Simulation summary

rev-vdW-DF2 on r2SCAN+rVV10 geometries run on Pd (single atom) / free-standing pristine 1L InSe (remark: not checked against measurements) finished: penetration barrier through the sheet from the most stable site = 1.31 eV